{"compound": "NiZnAl4", "space_group": "I41/amd", "system": "wavelength: 633, thickness: 10", "method": "r2SCAN, from the optical spectrum", "plasma frequency of the conduction electrons [eV]": 7.02}